Task: estimate the RPBE//rev-vdW-DF2 result for the reaction Cu(hfac)(cod)(g) + 11/4 O2(g) → Cu(s) + cod(g) + 5/4 CF4(g) + 15/4 CO2(g) + HF(g) (cod: 1,5-cyclooctadiene, hfac: hexafluoroacetylacetonate) (remark: this method missed its lab check, putting depositions too far uphill).
Answer: electronic contribution to the reaction energy -13.30 eV, ΔG_rxn (200 °C, each gas at 1 bar) -15.60 eV, ΔG_rxn (300 °C, each gas at 1 bar) -16.06 eV and ΔG_rxn (400 °C, each gas at 1 bar) -16.52 eV

Q: What does r²SCAN+rVV10 give for a tetragonal P4mm BaTiO3(001) ferroelectric capacitor with Pt(001) electrodes under short-circuit boundary conditions (17-cation-plane film, BaO termination, fcc Pt strained to fit the film, abrupt single-domain, full Sr replacement of the outermost cations at the top interface, P away from the top interface, planes counted from the top interface, which P points away from) (remark: not checked against measurements)?
A: The DOS at the Fermi level in cation layer 7 is 9.2e-07 per eV per cation, the DOS at the Fermi level in cation layer 8 is 9.9e-06 per eV per cation, the DOS at the Fermi level in cation layer 9 is 6.7e-08 per eV per cation, the DOS at the Fermi level in cation layer 10 is 2.9e-06 per eV per cation, the DOS at the Fermi level in cation layer 11 is 4.5e-08 per eV per cation and the DOS at the Fermi level in cation layer 12 is 2.5e-05 per eV per cation.

Q: What does LC-ωPBE-D3(BJ)/SMD//B3LYP-D4 give for the aqueous cleavage of the Si-Si bond of SiH(OSiH3)(SiH3)-SiH3 (a cluster model of silicon's native oxide) by water (helped by NH3) (3 further explicit waters, etchant at 1 mol/L, an alternative to the lowest path found, associative path) (remark: this method missed its lab check)?
A: The Δ‡G at 25 °C (greatest increase from the reactants or any preceding local minimum) is 71.6 kJ/mol.

Task: estimate the HSE06 ΔSCF on r²SCAN+rVV10 geometries result for a surface Hf atom (bonded to 4 O, and to O of the adsorbate; 0.9 Å below the adsorbate-free surface's top heavy atom) beside reacted HCOOH (split into CHO2 (on Hf) and H (on O)) on clean monoclinic HfO2(001) surface (θ = 0.95 nm⁻²) (remark: its lab check passed, but had no case like this; the surface is metastable, as it has a lower form; other products may be lower; less sure for a transition metal in a compound).
Answer: ΔBE(Hf 4f7/2) vs. the substrate peak 0.15 eV